We ran rev-vdW-DF2//r2SCAN+rVV10 on the reaction Mo(CO)6 → Mo(CO)5* + CO at a full inhibitor layer of (dimethylamino)trimethylsilane (bound by SiMe3(NMe2) + H* → SiC3H9* + C2H7N; 2.8 per nm²), less one molecule per cell, on amorphous SiO2 with 4.1 OH per nm² (1.45 nm² cell) (remark: not checked against measurements; one patch of a glass that a learned potential made; the slab has a lower form) and found that its transition-state energy (relative to the separated reactants) is 0.95 eV, its activation barrier (from the adsorbed state) is 1.46 eV, its shift of the transition-state energy by the inhibitor (inhibited less uninhibited surface, each at its best site) is 0.43 eV, its reaction energy (from the separated reactants to the adsorbed products) is 0.71 eV and its reaction energy (from the separated reactants to the separated products) is 0.86 eV.